{"formula": "Nb4Ta2W", "sg": "P-1, no. 2", "xc": "r2SCAN", "shear modulus G [GPa]": 46.2, "Young modulus [GPa]": 129, "Poisson ratio": 0.39, "mass density [g/cm3]": 12.3, "bulk modulus −V(∂P/∂V) [GPa]": 199, "universal anisotropy index (5G_V/GR + KV/KR − 6)": 0.48}
{"formula": "Ag2LaPt", "sg": "Cmcm, no. 63", "xc": "r2SCAN", "shear modulus G [GPa]": 23.0, "Young modulus [GPa]": 63.8, "Poisson ratio": 0.39, "mass density [g/cm3]": 10.5, "bulk modulus −V(∂P/∂V) [GPa]": 89.6, "universal anisotropy index (5G_V/GR + KV/KR − 6)": 2.0}
{"formula": "C4H4O6Pb", "sg": "P212121, no. 19", "xc": "r2SCAN+rVV10", "shear modulus G [GPa]": 21.1, "Young modulus [GPa]": 53.4, "Poisson ratio": 0.27, "mass density [g/cm3]": 4.13, "bulk modulus −V(∂P/∂V) [GPa]": 35.0, "universal anisotropy index (5G_V/GR + KV/KR − 6)": 0.94}
{"formula": "Cs2Th(AsO4)2", "sg": "I41/amd", "xc": "r2SCAN", "shear modulus G [GPa]": 27.3, "Young modulus [GPa]": 72.5, "Poisson ratio": 0.33, "mass density [g/cm3]": 5.12, "bulk modulus −V(∂P/∂V) [GPa]": 69.5, "universal anisotropy index (5G_V/GR + KV/KR − 6)": 0.60}
{"formula": "F2OTe", "sg": "P21, no. 4", "xc": "r2SCAN+rVV10", "shear modulus G [GPa]": 17.3, "Young modulus [GPa]": 43.3, "Poisson ratio": 0.25, "mass density [g/cm3]": 5.16, "bulk modulus −V(∂P/∂V) [GPa]": 29.1, "universal anisotropy index (5G_V/GR + KV/KR − 6)": 4.2}
{"formula": "Ba2CuSi", "sg": "R3m, no. 160", "xc": "r2SCAN+rVV10", "shear modulus G [GPa]": 6.2, "Young modulus [GPa]": 16.0, "Poisson ratio": 0.30, "mass density [g/cm3]": 4.21, "bulk modulus −V(∂P/∂V) [GPa]": 13.0, "universal anisotropy index (5G_V/GR + KV/KR − 6)": 18}
{"formula": "HfRh6Ge4", "sg": "P-6m2", "xc": "r2SCAN", "shear modulus G [GPa]": 72.6, "Young modulus [GPa]": 195, "Poisson ratio": 0.34, "mass density [g/cm3]": 10.9, "bulk modulus −V(∂P/∂V) [GPa]": 210, "universal anisotropy index (5G_V/GR + KV/KR − 6)": 0.30}
{"formula": "Ca2H5Ir", "sg": "I4mm, no. 107", "xc": "r2SCAN", "shear modulus G [GPa]": 40.1, "Young modulus [GPa]": 97.1, "Poisson ratio": 0.21, "mass density [g/cm3]": 4.90, "bulk modulus −V(∂P/∂V) [GPa]": 55.9, "universal anisotropy index (5G_V/GR + KV/KR − 6)": 0.12, "measured": "Ca2H5Ir (fluorite-type metal lattice, Fm-3m): density = 4.8 g/cm³"}
{"formula": "BaCa2Zn6", "sg": "P6/mmm, no. 191", "xc": "r2SCAN", "shear modulus G [GPa]": 15.1, "Young modulus [GPa]": 40.0, "Poisson ratio": 0.32, "mass density [g/cm3]": 4.72, "bulk modulus −V(∂P/∂V) [GPa]": 33.8, "universal anisotropy index (5G_V/GR + KV/KR − 6)": 1.0}
{"formula": "Mg2HfRh4Ga", "sg": "P4/mmm", "xc": "r2SCAN", "shear modulus G [GPa]": 85.7, "Young modulus [GPa]": 220, "Poisson ratio": 0.29, "mass density [g/cm3]": 9.91, "bulk modulus −V(∂P/∂V) [GPa]": 171, "universal anisotropy index (5G_V/GR + KV/KR − 6)": 0.01}
{"formula": "Y5PTe4", "sg": "I4/mmm", "xc": "r2SCAN+rVV10", "shear modulus G [GPa]": 37.8, "Young modulus [GPa]": 95.6, "Poisson ratio": 0.26, "mass density [g/cm3]": 5.91, "bulk modulus −V(∂P/∂V) [GPa]": 66.6, "universal anisotropy index (5G_V/GR + KV/KR − 6)": 1.0}
{"formula": "ThCr2Si2-type Co2P2Pr", "xc": "r2SCAN", "shear modulus G [GPa]": 66.1, "Young modulus [GPa]": 166, "Poisson ratio": 0.25, "mass density [g/cm3]": 6.91, "bulk modulus −V(∂P/∂V) [GPa]": 96.8, "universal anisotropy index (5G_V/GR + KV/KR − 6)": 3.0}